DFT results

clean Mo(110) surface, surface Mo atom (bonded to 10 Mo, and to 2 C of the adsorbate; 0.1 Å above the adsorbate-free surface's top heavy atom; one of 3 alike) beside intact adsorbed NiCp2, coverage 0.89 per nm² by r2SCAN ΔSCF on r2SCAN+rVV10 geometries (remark: its lab check passed, but had no case like this; partly dissociated, with a bond stretched by over 18%; at best metastable, as a reacted form is lower) → Mo 3d5/2 core-level binding energy relative to E$_{F}$ (calibrated against one experimental peak) 227.78 eV, ΔBE(Mo 3d5/2) vs. the substrate peak -0.11 eV, initial-state Mo 3d5/2 chemical shift referenced to the substrate signal -0.04 eV, final-state relaxation term in BE(Mo 3d5/2) − BE(substrate Mo 3d5/2) -0.07 eV